Cl at the Σ9 (111)/(-1-15)[1-10] asymmetric tilt grain boundary in fcc Cu, one solute atom per 1.00 nm² | r2SCAN (remark: not checked against measurements) | E_seg^FS (substitutional site in bulk Cu → as-cleaved surface site, negative = bound) -3.14 eV